Simulation summary

Cu2IrMg (space group P4/mmm) by HSE06 -> volume 13.5 Å³ per atom
AuPdRhZr (space group Pmmm), uniaxial strain ∥ [010]: +0.8% by PBEsol (remark: without LO-TO splitting) -> highest zone-center phonon 199 cm⁻¹
ClGeSr (space group R-3m) by PET-MAD-S 1.6 (machine-learned potential) -> formation energy -1.66 eV per atom
Cs2ZnF5 (space group P4/mmm) by optB88-vdW -> volume 21.0 Å³ per atom
GeO4Ti (space group Cc) by HSE06 -> theoretical band gap 6.22 eV
Al5As5GaP (space group P3m1) by PBEsol -> elastic constant C13 36.29 GPa, elastic constant C33 153.0 GPa, elastic constant C44 32.31 GPa, Poisson's ratio (Hill average) 0.272, Vickers hardness (empirical estimate) 6.024 GPa, longitudinal speed of sound in a polycrystal 5.809 km/s
La2AuCu (space group Pm) by PET-OMat-S (machine-learned potential) -> lowest optical phonon at the zone centre (negative if imaginary) 68.94 cm⁻¹
Cd2K2OSe2 (space group C2/m), (010) in-plane biaxial strain of -1.5% by MS-PBEl -> theoretical band gap 1.75 eV
Au2MgMnN2Ni4 (space group I4/mmm), (100) in-plane biaxial strain of -1% by HSE06 (remark: not the ground state; doubtful) -> volume 11.9 Å³ per atom
ordered Cs0.5Rb0.5LiS (space group P4mm) by DD-RSH-CAM -> theoretical band gap 4.57 eV
ordered Ba0.5Sr0.5La2ZnO5 (space group I422) by PBEsol -> volume 14.7 Å³ per atom
MgRhZr2 (space group P4mm), pressure: 1.5 GPa by MACE-MPA-0 (machine-learned potential) -> lowest optical phonon at the zone centre (negative if imaginary) 112.1 cm⁻¹
ordered Rb0.5K0.5NaSe0.5S0.5 (space group Imm2) by PBEsol -> static dielectric constant 9.6
HKRb2Te (space group P4/mmm), +3% axial strain along [100] at fixed cross-section by SevenNet-l3i5 (machine-learned potential) -> energy relative to the unstrained cell 3.156 meV/atom, uniaxial stress, positive in tension 0.909 GPa
BiCaN (space group Pmmn) by PET-OMAD-S (machine-learned potential) -> shear modulus (Hill average) 25.72 GPa, Young's modulus (Hill average) 66.35 GPa, Poisson's ratio (Hill average) 0.289, longitudinal speed of sound in a polycrystal 3.534 km/s, transverse speed of sound in a polycrystal 1.923 km/s, elastic Debye temperature 231.8 K
Li2InAlSeS3 (space group Cm) by HSE06 -> theoretical band gap 2.99 eV
CaSbSc (space group P4/nmm) by r2SCAN -> lattice constant a 4.455 Å, lattice constant c 8.217 Å, density 4.210 g/cm³, mean distance to the nearest neighbour 3.115 Å
VPd3 (space group Pm-3m), +2.4% biaxial strain in the (111) plane by HSE06 (remark: not the ground state) -> lowest optical phonon at the zone centre (negative if imaginary) 85.08 cm⁻¹
STeTi (space group P-6m2), in the MoSTe lattice by r2SCAN+rVV10 (remark: doubtful) -> magnetic moment 0.18 μB per atom
MgZn4S5 (space group R3m), on the lattice of MgCd4S5 by r2SCAN (remark: without LO-TO splitting) -> highest zone-center phonon 312 cm⁻¹
Ta2V3Re (space group R-3m) by r2SCAN -> density 12.73 g/cm³, mean distance to the nearest neighbour 2.672 Å, lattice constant a 5.060 Å, lattice constant c 12.37 Å, mean distance from the Re site to its 6 nearest neighbours 2.527 Å
ditantalum silicide (space group I4/mcm) by vdW-DF3-opt2 (remark: without LO-TO splitting) -> highest zone-center phonon 431 cm⁻¹
AsH3K3Na3Sb2 (space group R3) by r2SCAN+D3(BJ)-ATM -> electron effective mass 0.27 electron masses
cubic AlCs2F6Na (space group Fm-3m), ε_biax = +2% in the (001) plane, all other strains zero by LDA -> theoretical band gap 6.94 eV
ordered Hf0.5Zr0.25Ti0.25N (space group P4mm) by HSE06 -> volume 11.2 Å³ per atom
TaAuAl (space group I4mm) by WC -> volume 16.4 Å³ per atom
TlF (space group P4/nmm), at 0.5 GPa by r2SCAN+rVV10 -> lowest optical phonon at the zone centre (negative if imaginary) 39.77 cm⁻¹
AlInLaY (space group Imm2) by vdW-DF3-opt1 -> density of states within about 0.4 eV of the Fermi level 0.593 states/eV per atom
BaCSnSr2 (space group P4/mmm) by PBEsol -> formation energy -0.01 eV per atom
GeSc2Se (space group C2/m) by HSEsol -> volume 20.2 Å³ per atom
CaH6IrLi (space group F-43m) by N12 -> Poisson's ratio (Hill average) 0.244, longitudinal speed of sound in a polycrystal 4.297 km/s, transverse speed of sound in a polycrystal 2.500 km/s, elastic Debye temperature 394.7 K
L12 Co3Nb by WC -> density of states within about 0.2 eV of the Fermi level 0.970 states/eV per atom, mean Fermi velocity 2.642 10⁵ m/s